crystal	space group	functional	calculated bandgap energy [eV]
CsSnFBr2	P21/m	r2SCANh+SOC	3.67